First-principles data

Calculations on Al(CH3)3F adsorbed on Al/Ru-terminated RuAl(110) with rev-vdW-DF2 (remark: a bond is so stretched that an adsorbate may be little more than its pieces; some starts fell apart, so it may be short-lived) yield a net Bader charge on the adsorbate of -0.57 e, a work function change on adsorption (one adsorbate per 1.01 nm²) of -0.05 eV and a highest harmonic wavenumber of the adsorbate of 3006 cm-1.